First-principles data

When Hf1 O8 Si2 Zr1 [C222, No. 21] (+0.5% [100] uniaxial strain) is calculated with DFT-PBE, the lattice constant a is 5.333 Å, the lattice constant b is 9.889 Å, the lattice constant c is 5.297 Å, the density is 5.395 g/cm³, the mean distance to the nearest neighbour is 1.845 Å and the shortest distance from Zr to its first shell of neighbours is 2.017 Å.